Computed values

The mean spectrum of 8 random O atoms in amorphous InGaZnO4 (cooled at 270 K/ps) (defect-free, quenched sample 1, 1 eV broadening, energy scale calibrated to ZnO's measured peak) was studied in r2SCAN with half a core hole (remark: such values missed their lab check; a learned potential made the glass), where its X-ray absorption onset E_onset at the O K edge (0.25 Mb criterion) equals 531.96 eV, its normalized first moment of the O K-edge XAS spectrum over 528–548 eV equals 538.74 eV and its energy of the absorption maximum in the single-peaked O K-edge spectrum equals 537.0 eV.